PtIn2 (110) surface (No. 225)
functional: r²SCAN
workfunction: 4.42 eV